Calculated properties

cubic GaAu₂Zr in Fm-3m by r²SCAN -> formation energy -0.5 eV atom⁻¹
monoclinic Ag₃PdSc₃O₈ in C2/m, Sc(Ag) (q = 0) (site 2 of 2), 30-atom cell, from the pure elements by r²SCAN+D3(BJ) -> defect formation energy -5.9 eV
monoclinic AlInTeS₂ in Cm by r²SCAN+D3(BJ)-ATM -> hole conductivity effective mass (directional harmonic mean) 0.524 mₑ, ΔE_mix vs. Cmc21 InAlS₃ and Cmc21 InAlTe₃ 56.21 meV atom⁻¹
triclinic Rb₂B₂Se₇ in P-1 by r²SCAN -> computed maximum gap around the Fermi energy 2.111 eV, computed energy gap between occupied and unoccupied states 2.111 eV
hexagonal InCu₄Mn in P6₃mc, Mn(In) (q = 0), 36-atom cell by r²SCAN -> average displacement of first-nearest-neighbor atoms away from the defect site -0.036 angstrom, maximum host-atom displacement Δr_max 0.051 angstrom
tetragonal AgMg₃Ba₄ in P4/mmm, Au(Mg) (14-fold site), 1 in 12 by r²SCAN -> a-axis length 4.233 angstrom, cell length c 17.41 angstrom, mean distance between the dopant and its 14 nearest neighbours 3.894 angstrom, relative change in volume per atom -2.107 %
monoclinic Sc₄GeO₈ in C2/m, (100) surface, 15.1 Å film by r²SCAN -> EA 4.8 eV
Mg2Si3O8 in C2/m, (110) surface, 9.4 Å film by r²SCAN -> γ_surf 1.4 J/m^2